First-principles data

* monoclinic hafnium oxide [P21/c], Ir interstitial, spin-polarized, total moment 1 μB at charge state +2 and 0 μB at charge state +1: HISS (remark: the host also self-traps holes; such values missed their lab check) emission FWHM at 0 K for hole capture in charge state +1 0.49 eV
* beta-silicon nitride, Ge replacing Si complexed with C replacing Si, defect charge of -2: r²SCAN Bader effective charge of an individual Si atom at a distance of 2.8 Å from the defect center 3.09 e, Bader effective charge of an individual N atom at a distance of 2.9 Å from the defect center -2.12 e, Bader effective charge of an individual Si atom at a distance of 3.0 Å from the defect center 3.11 e, Bader effective charge of an individual N atom at a distance of 3.0 Å from the defect center -2.13 e, ⟨q_Bader⟩ over 2 N atoms at 3.3 Å from the defect centre -2.33 e, Bader effective charge of an individual Si atom at a distance of 3.3 Å from the defect center 3.09 e
* the reaction chain-C6* → 2 CCC* on Si-terminated MnP-type RhSi(011) (axes b < a < c), chain-C6: a chain of bare carbon atoms: r2SCAN+rVV10//rev-vdW-DF2 (remark: the same calculation in rev-vdW-DF2 missed its lab check) transition-state energy relative to the adsorbed reactant 1.50 eV
* [Ru(NH3)(H2O)5]³⁺(aq), octahedral, one unpaired electron: B3LYP-D4/C-PCM with no outer waters highest harmonic frequency 3789 cm⁻¹
* the reaction CH3C* → CH2C* + H* on Al-terminated γ-TiAl(110): RPBE//rev-vdW-DF2 transition-state energy relative to the adsorbed reactant 1.01 eV
* Si(100)-(2×1), with one OH and one H on each dimer, and every OH on the same side of the row, band of the antisymmetric C-H stretch of CH2 bonded to C and N (mixed with the antisymmetric C-H stretch of CH3 bonded to N; the higher in wavenumber of 2 such; one mode per cell) at the reacting site after the step O-H* + Hf(NEtMe)4 → O-Hf(NEtMe)3* + HNEtMe, 1.2 nm² cell: rev-vdW-DF2 (remark: not checked against measurements; the product may have lower forms) out-of-plane IR intensity per cell 4.3 km/mol
* model native oxide of Cu: Cu2O(100), bridging OH coverage 5.6 per nm², tetrakis(dimethylamido)hafnium adsorbed on a full inhibitor layer of acetylacetone (enol) (bound by Hacac + OH* → C5H7O2* + H2O; 2.8 per nm²), supercell area 1.43 nm², p_gas = 10 Pa: transition-state theory on r2SCAN+rVV10 (remark: not checked against measurements; with estimated vibrations) common logarithm of the fraction of sites occupied by the intact molecule at equilibrium at 250 °C, disregarding reactions -10.1
* Si–O bond scission in Si(OH)3-OSiH3, a molecular model of SiO2, via acidic hydrolysis with H3O⁺ in water, with 2 extra explicit water molecules and 1 M etchant, via an associative route: ωB97M-V/C-PCM//B3LYP-D4 (remark: this method missed its lab check; probably too high, as the hydronium must stay beside the bond) Gibbs free energy of the reactant complex relative to the separated reactants at 25 °C 27.4 kJ/mol, Gibbs free energy of the first transition state (Si-O bond formation and H transfer) relative to the separated reactants at 25 °C 72.2 kJ/mol, Gibbs energy of the addition intermediate at 25 °C measured from the isolated reactants 66.6 kJ/mol, ΔG‡ of the second TS (Si–O scission with H transfer, 25 °C) measured from the separated reactants 75.4 kJ/mol, Gibbs energy ΔG of the post-reactive complex relative to the reactants at infinite separation (25 °C) 49.5 kJ/mol
* initially bare (10-10) surface of AlN after replacing 2.2 N per nm² with 3 Br each, reaction N(surface) + 3 HBr(g) → 3 Br(surface) + NH3(g), in-plane supercell area: 0.93 nm2: RPBE//r2SCAN+rVV10 (remark: not checked against measurements) avg. reaction energy, zero to current coverage -3.57 eV, mean energy of reaction for raising the coverage from 1.1 per nm² to this value -3.22 eV
* amorphous SiO2 with 4.1 OH per nm², reaction O-H* + O-Si(SiCl3)Cl2* → (O)2Si(SiCl3)Cl* + HCl (later ligand exchange; following O-H* + Si2Cl6 → O-Si(SiCl3)Cl2* + HCl; the grafted Si is bonded to one O of the surface; SiCl3 = trichlorosilyl), 1.45 nm² cell: transition-state theory on ωB97M-V//r2SCAN+rVV10 with a CCSD(T) cluster correction (remark: r2SCAN+rVV10 missed its lab check on barriers; may be largely strain; one patch of a glass that a learned potential made) base-10 logarithm of the barrier-crossing rate constant in s⁻¹ at 100 °C -11.8, base-10 logarithm of the barrier-crossing rate constant in s⁻¹ at 200 °C -6.8, base-10 logarithm of the barrier-crossing rate constant in s⁻¹ at 300 °C -3.6, base-10 logarithm of the barrier-crossing rate constant in s⁻¹ at 400 °C -1.4
* tin triphosphide (SnP3) [R-3m], structure optimized with r2SCAN: LAK + Boltzmann transport with a constant mean free path (remark: not checked against measurements) Δρ_⊥/ρ_0 (orbital, averaged over three axes, Bλ = 100 T·nm) 0.40 %, Δρ_⊥/ρ_0 (orbital, averaged over three axes, Bλ = 1000 T·nm) 18 %, relative resistivity change from orbital motion in a longitudinal magnetic field, averaged over three axes at Bℓ = 100 T nm 0.26 %, relative resistivity change from orbital motion in a longitudinal magnetic field, averaged over three axes at Bℓ = 1000 T nm 14 %
* C at the coincidence interface of Ir(111) with Si-terminated 3C-SiC(111), one solute atom per 0.77 nm², matched at 4:3 surface cells, rotated by 30°, SiC strained by 1.9% and 1.9%: PBEsol (remark: the same calculation in r2SCAN missed its lab check; an idealized interface, with no sites tried inside the SiC; the conductor would break within itself first) effect of solute on work of separation, per solute atom, Rice-Wang (positive = cohesion-enhancing, negative = embrittling), Ir-side fracture surface carrying the solute -1.61 eV
* bare tetragonal W2N(001), of the β-Mo2N type, reaction aniline → C6H6N* + H* (by C-H scission, on the surface's metal atoms), supercell area 1.46 nm², p_gas = 10 Pa: transition-state theory on optB88-vdW//r2SCAN+rVV10 (remark: r2SCAN+rVV10 missed its lab check on sticking probabilities; assumes that the H is carried off; its electronic state is in doubt; the slab has a lower form) lg(r_net / s⁻¹) per site, competing pathways excluded, T = 150 °C 4.4, lg(r_net / s⁻¹) per site, competing pathways excluded, T = 250 °C 4.4, lg(r_net / s⁻¹) per site, competing pathways excluded, T = 350 °C 4.3, lg(r_net / s⁻¹) per site, competing pathways excluded, T = 450 °C 4.3
* aqueous [Te(HPO4)(OH)5]⁻ ion, octahedral, singlet, ligand bound by 1 phosphoryl O, protonated at phosphoryl O; ligand, in any protonation state: phosphate: ωB97M-V/SMD//B3LYP-D4 with no outer waters IAO charge on Te 2.82 e, partial charge of the coordinated HPO4 group in the intrinsic atomic orbital basis -1.46 e, IAO charge per coordinated OH group (avg.) -0.47 e, intrinsic atomic orbital (IAO) charge of the most positive hydrogen 0.418 e
* β-Ga2O3(010) slab with a fluorinated surface holding 11.6 F per nm², ligand transfer F* + SiHCl(CH3)2 → Cl* + SiHF(CH3)2, which hands Cl to a top Ga atom (originally bonded to 3 F and 2 O), in-plane supercell area: 1.37 nm2: rev-vdW-DF2//r2SCAN+rVV10 (remark: not checked against measurements; includes a rearrangement after desorption; the ligand ends on another atom; the surface is metastable, as it has a lower form) energy of the desorbed gaseous product relative to its adsorbed state -0.33 eV
* amorphous Al2O3, one H2O molecule, at one cell's lowest site, centred 1.75 Å from the nearest atom of the undisturbed glass, closest contact H to O 1.36 Å: r2SCAN+rVV10 (remark: not checked against measurements; a learned potential made the glass; bonds of the glass change; for the intact gas, which may also react with the glass) ΔE_sol (free gas → dissolved state, negative if exothermic) -0.08 eV, zero-point energy (ZPE) contribution to the energy of solution 0.10 eV
* F-43m InAs containing 6.6×10²⁰ cm⁻³ of Te_As defects (3.7% of As sites), periodically arranged neutral dopants, cell fixed to the undoped r2SCAN+rVV10 one: r²SCAN (remark: not checked against measurements; rough, as the carriers share unlike valleys) mean Δa/a_0 (free cell) 0.511 %, relative change in lattice parameter per unit dopant concentration 7.76 Å³, calculated E_g(strained) − E_g(unstrained) for the dopant-induced lattice strain alone -0.084 eV
* Si22C22O33H66 model of organosilicate glass (SiCOH) with a methyl-to-silicon ratio of 1, one CO molecule, at the TS, bottleneck of one cell, d(center–nearest atom) = 1.36 Å in the unperturbed host, guest–host d_min = 2.55 Å for C···H: r2SCAN+rVV10 (remark: the glass is a bond-switching model; a lower path may be missing; the top is approximate, as no saddle converged) total Bader charge of the molecule -0.02 e, guest molecule bond length 1.136 Å, maximum host-atom displacement 1.77 Å, ΔE_strain of the amorphous host 0.25 eV
* gas-phase EI fragmentation FeOCl2 + e⁻ → [FeOCl]⁺ + Cl + 2e⁻: PBE0-D3(BJ)//ωB97X-D3(BJ) (remark: not checked against measurements) thermodynamic threshold energy at 0 K 12.69 eV
* W [Im-3m], free-standing 0.62 nm diameter [100] nanowire, 6 atoms per repeat: r²SCAN (remark: this method missed its lab check on elements' work functions) Φ 3.94 eV
* H loss from adsorbed MoO2(NH)Br to give MoO2NBr* and H* on β-Mo2N(001) with Mo/N termination: r2SCAN+rVV10//rev-vdW-DF2 (remark: the same calculation in rev-vdW-DF2 missed its lab check; the program warned about an electronic state) transition-state energy relative to the adsorbed reactant 1.75 eV
* the Si-terminated fluorite CoSi2(111) / 11.4 C atoms per nm² / Si-terminated fluorite CoSi2(111) junction, listed from the bottom up, close-packed rows parallel, the two leads aligned: RPBE (remark: the same calculation in r2SCAN missed its lab check; an idealized interface; a lower structure may exist) minimum work of separation 1.29 J/m2
* Y-doped monoclinic ZrO2 (P21/c) with Y on 12.5% of cation sites and charge-compensating vacancies on 3.12% of O sites, on a (111) polar-phase template at +2% epitaxial strain, in its own energetically favored orientation, one Zr28Y4O62 quasirandom configuration: r2SCAN+rVV10 (remark: not checked against measurements) direction-averaged clamped-strain static permittivity 20.5, strain-clamped static relative permittivity normal to the film, long axis at about 55° and twofold axis at about 55° to the normal, which lies in the obtuse angle 20.9, mean electronic dielectric constant 4.83, minimum principal value of the static relative permittivity tensor at fixed strain 18.1, intermediate principal component of the static permittivity tensor (clamped) 21.1, largest principal static ε_r at constant strain 22.4
* Si:In (Fd-3m, 3.12 at.% substitutional, N_In = 1.5×10²¹ cm⁻³), neutral dopants in a periodic supercell, undoped r2SCAN lattice parameters, without SOC: TASK on r2SCAN geometries (remark: not checked against measurements) calculated band gap of the pristine host 1.024 eV
* amorphous Ta2O5 film surface with an areal OH density of 4.7/nm², reaction C2H3O2* + H2O → AcOH + OH* at a full inhibitor layer of acetic acid (bound by AcOH + OH* → C2H3O2* + H2O; 3.9 per nm²), 1.27 nm² periodic slab model: r2SCAN+rVV10 (remark: one patch of a glass that a learned potential made; the reference surface relaxed to a lower form; the slab has a lower form) TS imaginary frequency (lower bound) 199 cm⁻¹, zero-point vibrational energy (ZPVE) correction to the transition-state energy vs separated reactants 0.03 eV
* orthorhombic Hf0.5Zr0.5O2 between W(001) electrodes, Hf atom (bonded to 6 O at 2.07 to 2.21 Å and 1 W at 3.67 Å; 2.5 Å into the orthorhombic Hf0.5Zr0.5O2 from the electrode's outer plane that the polarization points towards) in a stack: LAK ΔSCF on r2SCAN geometries (remark: atoms' shifts narrowly missed their lab check; one small model of the interface; a final state screened by an electron from the metal, up to 1 eV under the poorly screened one; the oxide's binding energies are probably too high) Hf 4f BE shift vs. HfF4(g) (solid from E_F, gas from E_vac) -8.58 eV
* dissociative electron attachment to gas-phase CoH(CO) yielding Co(CO)⁻ + H: PBE0-D3(BJ)//ωB97X-D3(BJ) (remark: not checked against measurements) thermodynamic threshold energy at 0 K 2.18 eV
* one Al atom filling a single Nb vacancy 0.7 Å beneath the Si-terminated (10-12) facet of NbSi2: RPBE on rescaled rev-vdW-DF2 geometries (remark: the same calculation in rev-vdW-DF2 missed its lab check on pure metals) substitutional energy of Al at the Nb site (μ_Al and μ_Nb from the pure solids) 1.46 eV, segregation energy relative to the equivalent site 4.1 Å below the surface (negative if this site is favored) -1.55 eV
* Si–O bond-breaking reaction of H3PO4 with the zirconium silicate cluster Si(OH)3-OZr(OH)3 in water, with 3 extra explicit water molecules and 1 M etchant, via an associative route: B3LYP-D4/C-PCM (remark: this method missed its lab check; the metal has fewer neighbors than in many solids, so may react far more easily than its film; the metal may hold too few waters; forms with a further bridge, which can be much lower, were left out) free-energy increase ΔG at 25 °C between the two states identified by ωB97M-V as setting the barrier 76.6 kJ/mol
* InGaZnO4 in the amorphous state, In atom (bonded to 4 O at 2.02 to 2.18 Å), defect-free, melt-quenched sample 4: r²SCAN (remark: such values missed their lab check, which had only other elements; a learned potential made the glass) nuclear quadrupole interaction constant C_Q(¹¹⁵In) -147 MHz, EFG asymmetry parameter η 0.52
* AlOCl⁻ + Cl dissociation channel of isolated AlOCl2⁻: ωB97M-V//ωB97X-D3(BJ) (remark: not checked against measurements) fragmentation energy at 0 K 5.25 eV
* O vacancy with 2 added H atoms near the amorphous HfO2/amorphous InGaZn4O7 interface, at a depth of 0.9 Å in amorphous InGaZn4O7 from interface 2: r²SCAN (remark: one site in one model; includes a wider rearrangement of the stack; not checked against measurements) H binding energy, positive when bound, referenced to 2 separate H_i 5.8 Å into a-InGaZn4O7, E_F at the CBM of a-InGaZn4O7 1.52 eV